Sr(ClO2)2 (Cm) by r2SCAN => density 3.24 g/cm^3, atomization energy per atom 3.09 eV atom⁻¹ [lab value: Sr(ClO2)2 (phase not stated): density 3.23 g/cm³ (298 K)]
Lu₂Hf₂TaAg₃ (#123) by r2SCAN => density 12.06 g/cm^3, formation energy with respect to competing phases 77 meV/atom, atomization energy per atom 4.86 eV atom⁻¹, density of states at the Fermi level 0.75 per eV per atom
K₂Bi₂Ta₂WO₁₂ (#41) by r2SCAN => density 8.01 g/cm^3, formation energy with respect to competing phases 32 meV/atom, atomization energy per atom 5.74 eV atom⁻¹
NaTmPb2 (P4/mmm) by r2SCAN => density 9.08 g/cm^3, formation energy with respect to competing phases 69 meV/atom, density of states at the Fermi level 0.52 per eV per atom